DFT results

According to DFT (r2SCAN), Cu6Al5 in Cmmm has a ⟨V_Bader⟩(Cu) of 17.9 Å³ and a ⟨V_Bader⟩(Al) of 8.1 Å³.
At the DFT (r2SCAN) level, LaYb4O(BO3)3 in Cm, #8 shows a ⟨V_Bader⟩(La) of 19.0 Å³, a ⟨V_Bader⟩(Yb) of 14.8 Å³, a ⟨V_Bader⟩(B) of 1.7 Å³ and a ⟨V_Bader⟩(O) of 15.1 Å³.
At the DFT (r2SCAN) level, Y3Pt4In7 in C2/m shows a ⟨V_Bader⟩(Y) of 16.6 Å³, a ⟨V_Bader⟩(Pt) of 27.4 Å³ and a ⟨V_Bader⟩(In) of 20.9 Å³.
According to DFT (r2SCAN), Rh4PdPt5 in P4/mmm has a ⟨V_Bader⟩(Rh) of 13.5 Å³, a ⟨V_Bader⟩(Pd) of 14.1 Å³ and a ⟨V_Bader⟩(Pt) of 15.8 Å³.
At the DFT (r2SCAN) level, HfNb3Mn8 in Cm, #8 shows a ⟨V_Bader⟩(Hf) of 14.8 Å³, a ⟨V_Bader⟩(Nb) of 16.8 Å³ and a ⟨V_Bader⟩(Mn) of 14.3 Å³.
According to DFT (r2SCAN), Sr2PtAmO6 in P2_1/c, #14 has a ⟨V_Bader⟩(Sr) of 16.4 Å³, a ⟨V_Bader⟩(Pt) of 12.4 Å³, a ⟨V_Bader⟩(Am) of 15.2 Å³ and a ⟨V_Bader⟩(O) of 13.2 Å³.
According to DFT (r2SCAN), Fe3CoNi2 in Cmmm, #65 has a ⟨V_Bader⟩(Fe) of 10.8 Å³, a ⟨V_Bader⟩(Co) of 11.6 Å³ and a ⟨V_Bader⟩(Ni) of 12.1 Å³.
At the DFT (r2SCAN) level, Fe4Ge in P-1, #2 shows a ⟨V_Bader⟩(Fe) of 11.4 Å³ and a ⟨V_Bader⟩(Ge) of 14.9 Å³.
At the r²SCAN+rVV10 level, BaCuNpSe3 in P2_1/m, #11 shows a ⟨V_Bader⟩(Ba) of 26.9 Å³, a ⟨V_Bader⟩(Cu) of 14.8 Å³, a ⟨V_Bader⟩(Np) of 21.3 Å³ and a ⟨V_Bader⟩(Se) of 32.1 Å³.
According to r²SCAN+rVV10, CoTe2I in P-1, #2 has a ⟨V_Bader⟩(Co) of 12.1 Å³, a ⟨V_Bader⟩(Te) of 28.4 Å³ and a ⟨V_Bader⟩(I) of 35.8 Å³.
According to DFT (r2SCAN), YSc2HfRh4 in R-3m, #166 has a ⟨V_Bader⟩(Y) of 13.9 Å³, a ⟨V_Bader⟩(Sc) of 10.4 Å³, a ⟨V_Bader⟩(Hf) of 13.3 Å³ and a ⟨V_Bader⟩(Rh) of 23.3 Å³.
At the DFT (r2SCAN) level, Pd3AuB in Amm2, #38 shows a ⟨V_Bader⟩(Pd) of 15.6 Å³, a ⟨V_Bader⟩(Au) of 18.2 Å³ and a ⟨V_Bader⟩(B) of 5.8 Å³.
At the DFT (r2SCAN) level, Ca3PtIn3Ge2 in P-62m, #189 shows a ⟨V_Bader⟩(Ca) of 14.2 Å³, a ⟨V_Bader⟩(Pt) of 28.9 Å³, a ⟨V_Bader⟩(In) of 23.7 Å³ and a ⟨V_Bader⟩(Ge) of 31.6 Å³.
According to DFT (r2SCAN), Mn2PdAu in Pmmm, #47 has a ⟨V_Bader⟩(Mn) of 11.4 Å³, a ⟨V_Bader⟩(Pd) of 18.8 Å³ and a ⟨V_Bader⟩(Au) of 21.2 Å³.
According to DFT (r2SCAN), ordered Ba0.75Sr0.25MoO4 in P1, #1 has a ⟨V_Bader⟩(Ba) of 23.6 Å³, a ⟨V_Bader⟩(Sr) of 17.2 Å³, a ⟨V_Bader⟩(Mo) of 10.4 Å³ and a ⟨V_Bader⟩(O) of 16.2 Å³.
According to DFT (r2SCAN), YAm2O6 in Immm, #71 has a ⟨V_Bader⟩(Y) of 11.8 Å³, a ⟨V_Bader⟩(Am) of 14.6 Å³ and a ⟨V_Bader⟩(O) of 12.2 Å³.